Simulation summary

The etch step F2(g) → F (on a further Si) + F (on the site's own Si and its neighbour Si), with the surface's Si-Si parted (the first reaction of F2 near the Si-O back bond of (*O)(*Si)(*SiF)SiF; O inserted in one of its back bonds) on Si(100)-(2×1), with one F on each dimer atom (1.18 nm² cell) was studied in transition-state theory on r2SCAN+rVV10 (remark: this method missed its lab check on barriers; another bond may react more easily), where its common logarithm of the reaction frequency per free site in s⁻¹ at 600 °C, gas supplied at 1 Torr equals 4.7.